Simulation summary

YSc2Hf3N6 in C2/m was studied in PBEsol, where its mean atomic volume equals 12 Å³/atom.